{"compound": "rutile germanium dioxide", "method": "DFT-LDA", "remark": "doubtful: it includes the strain energy of another functional's geometry", "relative total energy (Fd-3m phase taken as zero) [meV atom⁻¹]": -373.9}